Crystal; Space group; Functional; Density of states within about 0.2 eV of the Fermi level [states/eV per atom]
Nb2ZrTi2N5; Cm; r2SCAN; 0.388